Calculations on ordered MoAs0.25P0.75 (space group Pm, No. 6) with HSEsol yield a density of states within about 0.4 eV of the Fermi level of 0.371 states/eV per atom and an energy of mixing from MoAs and MoP in the Pnma structure of 9.887 meV/atom.

Calculations on Nb5Ge2Sb (space group I4/mcm, No. 140) with HISS yield a density of states within about 0.4 eV of the Fermi level of 0.420 states/eV per atom.

With DFT (r2SCAN), we obtain for Al3Co4Ta (space group I4/mmm, No. 139) a density of states within about 0.4 eV of the Fermi level of 0.339 states/eV per atom, a spin polarisation near the Fermi level of 41.40 % and a largest spin moment on one atom of 0.767 μB.

Calculations on a neutral Pd-on-Cu antisite (Pd_Cu) (site 3 of 3) in Cu6Pd (space group R-3m, No. 166) (supercell of 28 atoms) with DFT (PBEsol) yield a density of states within about 0.4 eV of the Fermi level of 0.316 states/eV per atom.

With MS-B86bl, we obtain for CrMoV2 (space group Fm-3m, No. 225) a density of states within about 0.4 eV of the Fermi level of 0.989 states/eV per atom.

With r2SCAN+SOC, we obtain for Pt7Ag5 (space group Pmm2) a density of states within about 0.4 eV of the Fermi level of 0.683 states/eV per atom.

With hybrid DFT (HSE06), we obtain for a substitutional Sc impurity at the Ti site (Sc_Ti) (6-fold site) in NiTi2 (space group Fd-3m, No. 227) (site fraction 1/16) a density of states within about 0.4 eV of the Fermi level of 0.539 states/eV per atom.

With AM05, we obtain for a substitutional Au impurity at the Ni site (Au_Ni) in NiIr2 (space group I4/mmm, No. 139) (site fraction 1/9) a density of states within about 0.4 eV of the Fermi level of 1.288 states/eV per atom.

With DFT (r2SCAN), we obtain for a neutral Ta vacancy (V_Ta) (site 2 of 5) in NbTa11 (space group C2/m, No. 12) (supercell of 36 atoms) a density of states within about 0.4 eV of the Fermi level of 1.228 states/eV per atom.

With DFT (r2SCAN), we obtain for Mo5Nb2Ta (space group Fmmm, No. 69) a density of states within about 0.4 eV of the Fermi level of 0.568 states/eV per atom.

Calculations on a substitutional Nb impurity at the Hf site (Nb_Hf) (6-fold site) in Ti2Ni-type RhHf2 (site fraction 1/16) with DFT (r2SCAN) yield a density of states within about 0.4 eV of the Fermi level of 0.844 states/eV per atom.

Calculations on a substitutional S impurity at the N site (S_N) (next to 2 Hf and 4 Zr) in Zr2Hf2N3 (space group P-1, No. 2) (site fraction 1/12) with hybrid DFT (HSE06) yield a density of states within about 0.4 eV of the Fermi level of 0.325 states/eV per atom.